First-principles data

Calculations on Ta on Hf's site next to a vacancy of O in HfZrO4 (Pc) (polar orthorhombic phase, Hf and Zr in alternate (001) planes, charge +1, on the O site with 2 Hf at 2.13 to 2.25 Å and 2 Zr at 2.13 to 2.26 Å) with DFT (r2SCAN) (remark: such values missed their lab check) yield an O 1s XPS binding energy shift from the pristine host (initial-state approximation, one atom 4.5 Å away from the defect center) of 0.25 eV.